ZrCr₂NiO₆ in P-1, triclinic / r2SCAN+U / mean atomic volume: 10.8 A^3/atom
FeO in C2/c, monoclinic / r2SCAN+U / density: 5.67 g/cm³ / energy relative to competing phases: 93 meV per atom [lab value: FeO (wüstite, rock-salt, Fm-3m): density = 5.5 g/cm³]
V₈Si₃O₁₆ in P-4m2, tetragonal / r2SCAN+U / density: 4.45 g/cm³ / energy relative to competing phases: 79 meV per atom
Y₃BO₃N₂ in P-6m2, hexagonal / DFT (r2SCAN) / shear modulus μ: 44 GPa / E-modulus: 118 GPa
Os₃La₃O₁₁ in Pn-3, cubic / DFT (r2SCAN) (remark: the magnetic order is undecided) / magnetic moment per atom: 0.06 μB/atom
Ti2Mo3Al5 in C2/m / DFT (r2SCAN) / density: 5.62 g/cm³ / energy relative to competing phases: 54 meV per atom / cohesive energy (E_coh): 4.75 eV per atom / Fermi-level density of states: 0.47 per eV per atom
Al₂Fe₃ in I4₁/amd, tetragonal / DFT (r2SCAN) / maximum magnetic moment on an individual atom: 2.71 μ_B / saturation magnetic polarisation Js: 0.00 T / spin polarization ratio at the Fermi energy (absolute value): 0.00 % / E(lowest non-FM order) − E(FM): -6.9 meV per magnetic atom
AgAlO2 in P63/mmc / DFT (r2SCAN) / bulk elastic modulus: 175 GPa
Mn₅Mo₃Zr₄ in P-6m2, hexagonal / DFT (r2SCAN) / maximum magnetic moment on an individual atom: 3.42 μ_B / saturation magnetic polarisation Js: 0.00 T / spin polarization ratio at the Fermi energy (absolute value): 0.00 % / E(lowest non-FM order) − E(FM): -153 meV per magnetic atom
ReHgO₃ in P4mm, tetragonal / r2SCAN+rVV10 / magnetic moment per atom: 0.00 μB/atom
Ca9Sn3O2 in P-3m1 / DFT (r2SCAN) / bulk elastic modulus: 49 GPa
SnTi₂ in P6₃/mmc, hexagonal, double counting: fixed, bands: pbesol, kelvin: 600 / PBEsol+DMFT at 600 K with a fixed double counting / proportion of states on the magnetic ions at the poorer edge of the DMFT band gap, defined as 0 if the gap is absent or set by a broad band: 0.00 %